DFT-PBEsol predicts that Pb2SnZrO6 (P4/mmm) (remark: without LO-TO splitting) has a highest zone-center phonon frequency of 749 cm-1.